First-principles data

formula; space group; system; functional; calculated Eg^dir [eV]
3R-MoS2; R3m, No. 160; at a pressure of 1 GPa; GW (G₀W₀@PBE); 2.303